{"formula": "Y3IrPd2Al3", "sg": "P-62m", "case": "(10-10) surface, 18.1 Å film", "xc": "GGA-PBEsol", "E_vac − E_F [eV]": 3.1}
{"formula": "A15 V₃Pd", "sg": "Pm-3n", "case": "Nb dopant on a Pd site (Nb_Pd), 1 out of 8", "xc": "r²SCAN", "unit-cell parameter a [Å]": 4.796, "average of the 12 shortest interatomic distances from the doping site [Å]": 2.697, "per-atom volume change ΔV/V_0 [%]": 0.926}
{"formula": "(010)-oriented MoRuAl₄ surface", "sg": "Cmmm", "case": "8.5 Å thick", "xc": "r²SCAN", "density of states N(E) averaged over approximately E_F ± 0.2 eV [states/eV per atom]": 0.247}
{"formula": "(11-20)-oriented B₄P₂AsSb surface", "sg": "R3m", "case": "8.4 Å thick", "xc": "PET-OMat-S (machine-learned potential)", "surface energy σ [J/m²]": 1.2}
{"formula": "RbNaO", "sg": "P4/nmm", "case": "neutral vacant Na site (Va_Na), 24 atoms per supercell", "xc": "mBEEF", "net μ_spin per cell [μB]": 1, "maximum atom-resolved spin moment [μB]": 0.185}
{"formula": "ZrMo2SiC4", "sg": "P3m1", "case": "(11-20) surface, 8.5 Å film", "xc": "HSE", "calculated electronic band gap [eV]": 0.0}
{"formula": "(100)-oriented YScSi surface", "sg": "I4/mmm", "case": "8.3 Å thick", "xc": "PET-OMat-S (machine-learned potential)", "surface energy σ [J/m²]": 1.1}
{"formula": "KBr2", "sg": "C2/m", "case": "(010) surface, 4.9 Å film", "xc": "HSEsol", "calculated electronic band gap [eV]": 3.5}